We ran r2SCAN+U on Cs7Fe2F11 in I4/mmm, #139 and found that its theoretical density is 4.79 g/cm^3 and its formation energy with respect to competing phases is 22 meV per atom.
We ran DFT (r2SCAN) on TaWN2 in Pmmn, #59 and found that its theoretical density is 15.58 g/cm^3, its formation energy with respect to competing phases is 150 meV per atom, its cohesive energy of the solid is 7.15 eV/atom and its electronic DOS g(E_F) is 0.17 per eV per atom.
We ran hybrid DFT (HSE06) on BaAg2As2 in I4/mmm, #139 and found that its theoretical density is 7.08 g/cm^3 and its formation energy with respect to competing phases is -2 meV per atom.
When T2-phase Ta5GeB2 is calculated with DFT (r2SCAN), the theoretical density is 14.64 g/cm^3, the formation energy with respect to competing phases is -52 meV per atom, the cohesive energy of the solid is 7.66 eV/atom and the electronic DOS g(E_F) is 0.30 per eV per atom.
We ran DFT (r2SCAN) on caesium octahydrotriborate in Cmcm, #63 and found that its theoretical density is 2.06 g/cm^3, its formation energy with respect to competing phases is 41 meV per atom and its cohesive energy of the solid is 3.44 eV/atom.
We ran DFT (r2SCAN) on Li3Hg in Pm-3m, #221 and found that its theoretical density is 5.24 g/cm^3, its formation energy with respect to competing phases is 21 meV per atom, its cohesive energy of the solid is 1.56 eV/atom and its electronic DOS g(E_F) is 0.36 per eV per atom.
We ran r2SCAN+rVV10 on Cs2CuF6 in I4/mmm, #139 and found that its theoretical density is 4.31 g/cm^3 and its cohesive energy of the solid is 3.49 eV/atom.
When Mg4Ti4B6O5 in P-3m1, #164 is calculated with DFT (PBE), the theoretical density is 4.11 g/cm^3, the formation energy with respect to competing phases is 39 meV per atom, the cohesive energy of the solid is 6.08 eV/atom and the electronic DOS g(E_F) is 0.11 per eV per atom.
When Sc2Tc3Si in P63/mmc is calculated with DFT (r2SCAN), the theoretical density is 6.98 g/cm^3, the formation energy with respect to competing phases is 24 meV per atom, the cohesive energy of the solid is 5.77 eV/atom and the electronic DOS g(E_F) is 0.60 per eV per atom.
We ran DFT (r2SCAN) on BaOs2O6 in Fm-3m, #225 and found that its theoretical density is 8.65 g/cm^3, its formation energy with respect to competing phases is 136 meV per atom and its cohesive energy of the solid is 5.49 eV/atom.
When lutetium oxychloride in P4/nmm, #129 is calculated with DFT (r2SCAN), the theoretical density is 7.67 g/cm^3, the formation energy with respect to competing phases is 70 meV per atom and the cohesive energy of the solid is 6.14 eV/atom.
When Ta3V2Ru5 in P2/m, #10 is calculated with DFT (PBE), the theoretical density is 12.59 g/cm^3, the formation energy with respect to competing phases is 12 meV per atom, the cohesive energy of the solid is 7.17 eV/atom and the electronic DOS g(E_F) is 0.82 per eV per atom.
When SrZrN2 in I-42d is calculated with DFT (r2SCAN), the theoretical density is 4.82 g/cm^3, the formation energy with respect to competing phases is 79 meV per atom and the cohesive energy of the solid is 5.75 eV/atom.
When Ru2SnGe2 in P-4c2, #116 is calculated with DFT (r2SCAN), the theoretical density is 9.21 g/cm^3, the formation energy with respect to competing phases is 22 meV per atom and the cohesive energy of the solid is 4.97 eV/atom.
We ran DFT (r2SCAN) on SrPt2As2 in I4/mmm, #139 and found that its theoretical density is 10.13 g/cm^3, its formation energy with respect to competing phases is 178 meV per atom, its cohesive energy of the solid is 4.52 eV/atom and its electronic DOS g(E_F) is 0.39 per eV per atom.
We ran DFT (r2SCAN) on GdCr3Si2 in P6/mmm, #191 and found that its theoretical density is 6.11 g/cm^3, its cohesive energy of the solid is 4.25 eV/atom and its electronic DOS g(E_F) is 0.45 per eV per atom.